DFT results

Ti2Cu7 in Fmmm was studied in EAM (force field), where its volume equals 13.3 Å³ per atom. Tl3WO3F3 in R3 (at a pressure of 4 GPa) was studied in BEEF-vdW, where its hole mass (harmonic mean over directions) equals 2.153 m_e. Within r2SCAN-L, HfCuPb in P63/mmc is found to have a volume of 19.3 Å³ per atom. Within GGA-PBEsol, CdZnS2 in P4/mmm (fixed CdZnSe2 cell) is found to have a bulk modulus of 45 GPa.